When CaAu2AgZn2 (space group P-3m1) is calculated with r2SCAN meta-GGA, the lowest q = 0 optical phonon frequency ν_opt (minus sign if imaginary) is 57.88 cm⁻¹.